DFT (PBE) gives VNbC2 in P4/mmm a ΔHf of -0.49 eV per atom.
DFT (r2SCAN) predicts that MnTe in P63/mmc, hexagonal (+1.2% biaxial strain in the (0001) plane) has a magnetization M of 1.65 Bohr magnetons per atom.
PET-OMAD-S (machine-learned potential) predicts that Co3NiSi4 in R3 (-3% biaxial strain in the (0001) plane) has an E_strain of 25.87 meV per atom and an average in-plane stress (tensile positive) of -13.23 GPa.
DFT (PBE) predicts that LaLuAl2O6 in Pm, monoclinic has a directionally averaged hole effective mass (harmonic mean) of 1.725 m_0.